lead zirconate (P2<sub>1</sub>/m), under an applied pressure of 16 GPa | r²SCAN | calculated band gap 3.15 eV
Zr<sub>4</sub>Fe<sub>4</sub>AlGa (C2/m) | SevenNet-l3i5 (machine-learned potential) | shear modulus (Hill average) 27.91 GPa | Young's modulus (Hill average) 78.16 GPa | highest zone-centre vibration of the computed cell 323.5 cm⁻¹ | energy of mixing from Zr2Fe2Al and Zr2Fe2Ga in the Immm structure -2.237 meV/atom | Poisson's ratio (Hill average) 0.400 | longitudinal speed of sound in a polycrystal 4.881 km/s
A15 Ta<sub>3</sub>Sn, -1.5% strain along [111], no Poisson relaxation | r²SCAN | mean distance to the nearest neighbour 2.711 Å | shortest distance from Sn to its first shell of neighbours 2.938 Å | longest distance from Sn to its first shell of neighbours 2.952 Å
silver iodate (R3m) | r²SCAN+D4 | electron effective mass 0.56 electron masses